## monoclinic Hf$_{0.5}$Zr$_{0.5}$O$_{2}$ (P21/c) with Y on 6.25% of its metal sites, 1.56% of its O sites vacant as charge compensation and an extra 1.56% vacant without it, fully relaxed, single Hf$_{15}$Zr$_{15}$Y$_{2}$O$_{62}$ SQS
hybrid DFT (HSE06) results
remark: not checked against measurements; only r2SCAN+rVV10 found the lowest electronic state
mean static permittivity (at fixed strain): 18.6
mean optical permittivity: 4.56
lowest principal static permittivity (at fixed strain): 17.0
middle principal static permittivity (at fixed strain): 18.7
highest principal static permittivity (at fixed strain): 20.1